Simulation summary

A Zn atom (bonded to 4 O; 2.61 Å from the defect) at interstitial H (charge +1; as a hydroxyl; nearest metals In at 2.6 Å, Zn at 2.6 Å, In at 2.6 Å, Ga at 2.7 Å and Zn at 2.9 Å) in a-InGaZnO4 model prepared by cooling at 3 K/ps was studied in r²SCAN (remark: such values missed their lab check; a learned potential made the glass; includes a lasting rearrangement of the glass), where its quadrupole coupling C_Q of ⁶⁷Zn equals 16.6 MHz and its field-gradient asymmetry η equals 0.52.